DFT results

Nd3Pt2 (space group R-3) was studied in DFT (r2SCAN), where its phonon energy below which half of the resistivity at 77 K lies equals 7.0 meV. Within DFT (r2SCAN), Ga1 Ge1 Hf4 (space group No. 97) is found to have a phonon energy below which half of the resistivity at 77 K lies of 13 meV. Within DFT (r2SCAN), Ag2 Ge2 La1 Sr1 (space group No. 164) is found to have a phonon energy below which half of the resistivity at 77 K lies of 10 meV. Mg1 Rh1 Ti1 (space group No. 129) was studied in DFT (r2SCAN), where its phonon energy below which half of the resistivity at 77 K lies equals 17 meV. Within DFT (r2SCAN), Ag1 Cu2 Pd3 (space group No. 123) is found to have a phonon energy below which half of the resistivity at 77 K lies of 10 meV. Within PBEsol with spin–orbit coupling, antiperovskite Sc3SnC is found to have a phonon energy below which half of the resistivity at 77 K lies of 23 meV. Ir1 Mg1 Nd4 (space group No. 216) was studied in DFT (r2SCAN), where its phonon energy below which half of the resistivity at 77 K lies equals 7.4 meV. Al1 Ni2 Tb2 (space group No. 71) was studied in DFT (r2SCAN), where its phonon energy below which half of the resistivity at 77 K lies equals 11 meV. Si11 Y8 (space group No. 44) was studied in DFT (r2SCAN), where its phonon energy below which half of the resistivity at 77 K lies equals 16 meV. La1 N1 P1 Ru2 (space group No. 63) was studied in DFT (r2SCAN), where its phonon energy below which half of the resistivity at 77 K lies equals 12 meV. Sc2Ti2N3 (space group C2/m) was studied in DFT (r2SCAN), where its phonon energy below which half of the resistivity at 77 K lies equals 28 meV. Within DFT (r2SCAN), B4 Co2 Mo1 (space group No. 71) is found to have a phonon energy below which half of the resistivity at 77 K lies of 24 meV. In1 Pt1 Sc1 (space group No. 189) was studied in PBEsol with spin–orbit coupling, where its phonon energy below which half of the resistivity at 77 K lies equals 5.7 meV. Ca1 Ir1 Si3 (space group No. 107) was studied in PBEsol with spin–orbit coupling, where its phonon energy below which half of the resistivity at 77 K lies equals 14 meV. La1 Mg6 Zn6 (space group No. 71) was studied in DFT (r2SCAN), where its phonon energy below which half of the resistivity at 77 K lies equals 12 meV. Within DFT (r2SCAN), MoRh2Zn (space group P4/mmm) is found to have a phonon energy below which half of the resistivity at 77 K lies of 16 meV.